Simulation summary

Ca$_{3}$Au$_{3}$Ga [C2/m] was studied in DFT (r2SCAN), where its mean atoms-in-molecules (AIM) basin volume for Ca equals 14.8 Å3, its mean atoms-in-molecules (AIM) basin volume for Au equals 34.5 Å3 and its mean atoms-in-molecules (AIM) basin volume for Ga equals 19.7 Å3.
Within DFT (r2SCAN), Sr$_{4}$Ca$_{5}$La [P4/mmm] is found to have a mean atoms-in-molecules (AIM) basin volume for Sr of 35.7 Å3, a mean atoms-in-molecules (AIM) basin volume for Ca of 52.9 Å3 and a mean atoms-in-molecules (AIM) basin volume for La of 71.8 Å3.
Within DFT (r2SCAN), YRhPd$_{2}$B [P4/mmm] is found to have a mean atoms-in-molecules (AIM) basin volume for Y of 13.9 Å3, a mean atoms-in-molecules (AIM) basin volume for Rh of 18.8 Å3, a mean atoms-in-molecules (AIM) basin volume for Pd of 18.4 Å3 and a mean atoms-in-molecules (AIM) basin volume for B of 7.0 Å3.
La$_{2}$Ga$_{4}$O$_{9}$ [Pbam] was studied in DFT (r2SCAN), where its mean atoms-in-molecules (AIM) basin volume for La equals 20.1 Å3, its mean atoms-in-molecules (AIM) basin volume for Ga equals 7.9 Å3 and its mean atoms-in-molecules (AIM) basin volume for O equals 14.0 Å3.
Within r²SCAN+rVV10, TlAgSn$_{2}$Cl$_{6}$ [P1] is found to have a mean atoms-in-molecules (AIM) basin volume for Tl of 31.1 Å3, a mean atoms-in-molecules (AIM) basin volume for Ag of 20.7 Å3, a mean atoms-in-molecules (AIM) basin volume for Sn of 25.6 Å3 and a mean atoms-in-molecules (AIM) basin volume for Cl of 29.3 Å3.
NbO$_{2}$F [P$\bar{1}$] was studied in DFT (r2SCAN), where its mean atoms-in-molecules (AIM) basin volume for Nb equals 9.2 Å3, its mean atoms-in-molecules (AIM) basin volume for O equals 16.6 Å3 and its mean atoms-in-molecules (AIM) basin volume for F equals 15.0 Å3.